First-principles data

[DFT (PBEsol)] hexagonal BiPd (space group P6_3/mmc), +0.8% uniaxial strain along [1-100]: cell parameter a = 4.283 Å, lattice parameter c = 5.606 Å, density = 11.84 g cm⁻³, mean nearest-neighbour distance = 2.819 Å, minimum distance from Pd to its nearest neighbors = 2.803 Å, longest center-to-vertex distance in the Pd coordination polyhedron = 2.839 Å; vs measured: unstrained BiPd (sobolevskite, P63/mmc): a = 4.23, c = 5.69 Å, density 11.88 g/cm³ (X-ray density)
[DFT (PBE)] tetragonal ordered Zr0.5Hf0.5O2 (space group P-4m2), at 12 GPa: cell parameter a = 3.550 Å, lattice parameter c = 5.101 Å, density = 8.618 g cm⁻³, mean nearest-neighbour distance = 2.068 Å, minimum distance from Zr to its nearest neighbors = 2.074 Å, longest center-to-vertex distance in the Zr coordination polyhedron = 2.074 Å
[DFT (PBEsol)] orthorhombic HfMoO5 (space group Pmn2_1): cell parameter a = 3.826 Å, lattice constant b = 3.923 Å, lattice parameter c = 13.12 Å, density = 5.976 g cm⁻³, mean nearest-neighbour distance = 1.878 Å, minimum distance from O to its nearest neighbors = 1.727 Å
[DFT (r2SCAN)] LaBiAl2O6 (space group I-42m), -1.5% uniaxial strain along [001]: cell parameter a = 5.351 Å, lattice parameter c = 7.502 Å, density = 7.698 g cm⁻³, mean nearest-neighbour distance = 2.011 Å, minimum distance from La to its nearest neighbors = 2.504 Å, longest center-to-vertex distance in the La coordination polyhedron = 2.840 Å
[rev-vdW-DF2] In2B3N5 (space group Fmm2), at 0.5 GPa: cell parameter a = 6.233 Å, lattice constant b = 14.25 Å, lattice parameter c = 5.135 Å, density = 4.838 g cm⁻³, mean nearest-neighbour distance = 1.574 Å, minimum distance from In to its nearest neighbors = 1.979 Å
[DFT (PBEsol)] Hf2N2S (space group P63/mmc): cell parameter a = 3.557 Å, lattice parameter c = 12.63 Å, density = 10.01 g cm⁻³, mean nearest-neighbour distance = 2.234 Å, minimum distance from S to its nearest neighbors = 2.772 Å, longest center-to-vertex distance in the S coordination polyhedron = 3.080 Å
[DFT (PBE)] monoclinic GaIn2BN4 (space group Cm), at 4 GPa: cell parameter a = 11.87 Å, lattice constant b = 3.264 Å, lattice parameter c = 5.522 Å, density = 6.330 g cm⁻³, mean nearest-neighbour distance = 1.798 Å
[DFT (LDA)] trigonal MgCdZn2O4 (space group P3m1), at 16 GPa: cell parameter a = 3.151 Å, lattice parameter c = 10.52 Å, density = 6.084 g cm⁻³, mean nearest-neighbour distance = 1.911 Å, minimum distance from O to its nearest neighbors = 1.868 Å, longest center-to-vertex distance in the O coordination polyhedron = 2.106 Å
[PBE+U] monoclinic Ca3Co2TiO8 (space group P2_1): cell parameter a = 5.506 Å, lattice constant b = 5.445 Å, lattice parameter c = 11.32 Å, lattice angle β of the conventional cell = 90.20 deg
[DFT (r2SCAN)] Fe6Co5Ni (space group Cmmm), -0.5% biaxial strain in the (001) plane: cell parameter a = 3.999 Å, lattice constant b = 11.99 Å, lattice parameter c = 5.703 Å, density = 8.360 g cm⁻³, mean nearest-neighbour distance = 2.447 Å, minimum distance from Co to its nearest neighbors = 2.443 Å
[DFT (PBEsol)] monoclinic CuNi2O3 (space group C2/m), -1.6% uniaxial strain along [001]: cell parameter a = 5.120 Å, lattice constant b = 8.841 Å, lattice parameter c = 5.013 Å, density = 7.150 g cm⁻³, mean nearest-neighbour distance = 1.994 Å, minimum distance from Ni to its nearest neighbors = 1.982 Å
[DFT (PBEsol)] hexagonal HfWAlC (space group P-6m2), at 8 GPa: cell parameter a = 3.065 Å, lattice parameter c = 13.65 Å, density = 12.00 g cm⁻³, mean nearest-neighbour distance = 2.308 Å, minimum distance from Al to its nearest neighbors = 2.733 Å, longest center-to-vertex distance in the Al coordination polyhedron = 3.065 Å
[DFT (r2SCAN)] orthorhombic ordered Ga2S1.5Te1.5 (space group Immm): cell parameter a = 3.832 Å, lattice constant b = 5.587 Å, lattice parameter c = 20.84 Å, density = 5.643 g cm⁻³, mean nearest-neighbour distance = 2.629 Å, minimum distance from S to its nearest neighbors = 2.408 Å
[DFT (PBEsol)] monoclinic ordered Ta0.25Nb0.75P (space group C2), -1% uniaxial strain along [100]: cell parameter a = 4.645 Å, lattice constant b = 11.35 Å, lattice parameter c = 4.689 Å, density = 7.843 g cm⁻³, mean nearest-neighbour distance = 2.505 Å, minimum distance from P to its nearest neighbors = 2.504 Å
[DFT (PBEsol)] rhombohedral ordered Ge0.25Sn0.375Si0.375 (space group R3m), at 1 GPa: cell parameter a = 4.166 Å, lattice parameter c = 40.78 Å, density = 4.761 g cm⁻³, mean nearest-neighbour distance = 2.502 Å, minimum distance from Sn to its nearest neighbors = 2.564 Å, longest center-to-vertex distance in the Sn coordination polyhedron = 2.641 Å
[DFT (PBEsol)] monoclinic In3Cu5O4 (space group Pm), at 8 GPa: cell parameter a = 5.106 Å, lattice constant b = 5.954 Å, lattice parameter c = 5.487 Å, density = 7.560 g cm⁻³, mean nearest-neighbour distance = 1.952 Å, minimum distance from O to its nearest neighbors = 1.824 Å
[DFT (PBEsol)] monoclinic CoNiGeSi (space group P2_1/m), -1% biaxial strain in the (010) plane: cell parameter a = 5.189 Å, lattice constant b = 3.259 Å, lattice parameter c = 5.776 Å, density = 7.423 g cm⁻³, mean nearest-neighbour distance = 2.278 Å, minimum distance from Ni to its nearest neighbors = 2.281 Å
[DFT (PBEsol)] rutile MnO2, -1% uniaxial strain along [001]: cell parameter a = 4.389 Å, lattice parameter c = 2.803 Å, density = 5.347 g cm⁻³, mean nearest-neighbour distance = 1.862 Å, minimum distance from Mn to its nearest neighbors = 1.862 Å, longest center-to-vertex distance in the Mn coordination polyhedron = 1.878 Å; vs measured: unstrained MnO2 (pyrolusite (β, rutile type), P42/mnm): a = 4.39, c = 2.87 Å; unstrained MnO2 (pyrolusite, P42/mnm): density 5.06 g/cm³ (single crystal)
[DFT (PBE)] VNbS4, sheet, -2% uniaxial strain along a shortest lattice vector: cell parameter a = 3.216 Å, lattice constant b = 5.703 Å, mean nearest-neighbour distance = 2.407 Å, height difference Δz between the highest and lowest atoms = 3.117 Å, minimum distance from S to its nearest neighbors = 2.390 Å, longest center-to-vertex distance in the S coordination polyhedron = 2.459 Å
[PBE+D3(BJ)] BiSb3Se4Te2 (space group Pm), +3% biaxial strain in the (001) plane: cell parameter a = 7.381 Å, lattice constant b = 4.252 Å, lattice parameter c = 9.579 Å, density = 6.542 g cm⁻³, mean nearest-neighbour distance = 2.866 Å, minimum distance from Se to its nearest neighbors = 2.737 Å
[DFT (r2SCAN)] monoclinic HgZn3S2Se2 (space group Cm), +1.5% uniaxial strain along [100]: cell parameter a = 27.45 Å, lattice constant b = 3.958 Å, lattice parameter c = 6.950 Å, density = 5.645 g cm⁻³, mean nearest-neighbour distance = 2.404 Å, minimum distance from Hg to its nearest neighbors = 2.522 Å
[DFT (PBEsol)] monoclinic ordered Ta0.25Nb0.75Se2 (space group P2/m), -0.75% uniaxial strain along [100]: cell parameter a = 5.700 Å, lattice constant b = 3.405 Å, lattice parameter c = 13.07 Å, density = 7.144 g cm⁻³, mean nearest-neighbour distance = 2.547 Å, minimum distance from Nb to its nearest neighbors = 2.546 Å
[DFT (PBEsol)] Y2Sc3N5 (space group C2/m): cell parameter a = 10.85 Å, lattice constant b = 3.279 Å, lattice parameter c = 8.043 Å, density = 5.108 g cm⁻³, mean nearest-neighbour distance = 2.243 Å, lattice angle β of the conventional cell = 119.6 deg
[DFT (PBEsol)] monoclinic AlB3N4 (space group Pm): cell parameter a = 4.442 Å, lattice constant b = 2.626 Å, lattice parameter c = 5.193 Å, density = 3.186 g cm⁻³, mean nearest-neighbour distance = 1.542 Å, lattice angle β of the conventional cell = 96.59 deg